Calculated properties

Compound  Symmetry  Case  Functional  Remark  Result
LaCoC  P21/c  (010) surface, 9.4 Å film  DFT-LDA  -  vacuum work function 2.8 eV
FeRhCoGa  F-43m  (110) surface, 4.1 Å film  PBEsol+DMFT  -  maximum dynamically screened moment of a d shell in the paramagnetic state 2.801 Bohr magnetons; maximum equal-time d-shell moment 2.949 Bohr magnetons
Ta3C2  R-3c  (10-11) surface, 9.0 Å film  r2SCAN meta-GGA  -  average nearest-neighbor distance 2.119 Å; height difference between the highest and lowest nuclei in the film 7.884 Å; separation of the closest pair of atoms 2.038 Å
V2Fe3Si  P63/mmc  -  r2SCAN+rVV10  -  average DOS within approximately ±0.4 eV of the Fermi level 0.729 states/eV per atom; near-EF spin polarization 37.39 %; largest local spin magnetic moment μ_spin 2.039 Bohr magnetons
NiCr2TiO6  R3  -  TM  -  largest local spin magnetic moment μ_spin 2.802 Bohr magnetons
tetragonal MgIrGe(100) surface  P4/nmm, no. 129  film thickness 12.2 Å  DFT (PBEsol)  -  specific surface energy 1.4 J m⁻²
Ti6Cr2C3N5  P1  P substituting for N (site 4 of 5), 1 in 10  DFT (PBEsol)  -  substitution energy 3.7 eV
tetragonal MgPd₂Ga  P4/mmm, no. 123  neutral antisite Mg on the Pd sublattice, 32-atom simulation cell  vdW-DF-C09  -  average DOS within approximately ±0.4 eV of the Fermi level 0.373 states/eV per atom
hexagonal Co₂Al₅  P6₃/mmc, no. 194  Al-site Ge (next to 10 Al and 3 Co), substitution level 1/20  HSE06 hybrid DFT  -  average DOS within approximately ±0.4 eV of the Fermi level 0.188 states/eV per atom
monoclinic BeTlCl₃(110) surface  C2/m, no. 12  film thickness 13.6 Å  vdW-DF2  -  theoretical band-gap energy 4.2 eV
tetragonal Ir₂ZnAl  P4/mmm, no. 123  -  DFT (PBEsol)  -  incompressibility 245 GPa
orthorhombic TiNb₃Mo₄  Pmmm, no. 47  Nb-site Ta (site 1 of 2), substitution level 1/12  DFT (PBEsol)  -  substitution energy -0.1 eV
monoclinic Sn₃Ge₈Si  Cm, no. 8  neutral interstitial Sn, 36-atom supercell, referenced to the pure elements  PET-OMat-S (machine-learned potential)  -  formation energy E_f 2.2 eV
monoclinic TaNb₃As₄Se₄  C2, no. 5  -  r2SCAN meta-GGA  -  Ta–neighbour distance averaged over the 9 closest atoms 2.745 Å; Nb–neighbour distance averaged over the 9 closest atoms 2.753 Å
orthorhombic MgZn₄Se₄Te(010) surface  Imm2, no. 44  film thickness 8.2 Å  HSEsol  -  ionization potential 6.0 eV
S  C2/c  -  PBEsol+D3  -  electron band mass 0.38 m0
trigonal Sr₂NiCu₃Si₂(11-20) surface  P3m1, no. 156  film thickness 4.1 Å  DFT (PBEsol)  -  vacuum work function 3.5 eV
monoclinic As₂S₂O  C2, no. 5  -  HSE06+D3(BJ)  -  theoretical band-gap energy 2.1 eV
orthorhombic V₃C(100) surface  Pmmn, no. 59  film thickness 6.2 Å  DFT-LDA  -  net spin moment 0.2 Bohr magnetons per atom
Zr₃AlC₂ MAX phase  P6₃/mmc, no. 194  Al-site Cr, substitution level 1/6  r2SCAN+rVV10  -  average DOS within approximately ±0.4 eV of the Fermi level 0.325 states/eV per atom; near-EF spin polarization -6.80 %; total magnetic moment per cell 4.718 Bohr magnetons; largest local spin magnetic moment μ_spin 4.203 Bohr magnetons
monoclinic Sc₆ON₄  C2/m, no. 12  -  HSE06 hybrid DFT  -  V/N 12 A^3/atom
Ni3AgSn2Bi  Cm  (010) surface, 8.3 Å film  r2SCAN+rVV10  doubtful: it includes the strain energy of another functional's geometry  specific surface energy 1.2 J m⁻²
Ca2CdO3  P-3m1  (10-10) surface, 8.8 Å film  rSCAN  -  ionization potential 3.6 eV
monoclinic Zr₂Ti₂N₃(110) surface  C2/m, no. 12  film thickness 9.0 Å  HSE12  -  vacuum work function 3.0 eV